DFT results

HfSSe (#156), -3.6% biaxial (0001) strain at constant perpendicular cell length
functional: PBE+D3(BJ)
remark: without LO-TO splitting
maximum zone-center phonon frequency (no LO-TO splitting): 328 cm^-1